Calculated properties

Q: What does r2SCAN give for a (100)-oriented CrRu2 surface (C2/m) (thickness t = 18.5 Å)?
A: The work function is 4.40 eV.

Task: estimate the PBEsol result for the (110) surface of Co3CuAl4 (P2/m) (4.6 Å film).
Answer: work function 4.59 eV

Task: estimate the BLYP result for a (101)-oriented RhGa4 surface (P-421c) (thickness t = 7.9 Å).
Answer: work function 3.37 eV

Task: estimate the PBEsol result for a (10-10)-oriented CoNiGe surface (P-62m) (thickness t = 11.4 Å) (remark: doubtful).
Answer: work function 4.97 eV

Q: What does PBEsol give for the (10-10) surface of ScZr3Ru4 (R-3m) (5.3 Å film)?
A: The work function is 3.68 eV.

Task: estimate the r2SCAN+SOC result for a (100)-oriented MgLaSn surface (I4/mmm) (thickness t = 9.1 Å).
Answer: work function 3.41 eV

Task: estimate the HSE06 result for a (100)-oriented Ag2Cu3 surface (P4/mmm) (thickness t = 9.8 Å).
Answer: work function 3.97 eV

Q: What does PBEsol give for a (010)-oriented Nb2CoSi2 surface (C2/m) (thickness t = 5.5 Å)?
A: The work function is 4.55 eV.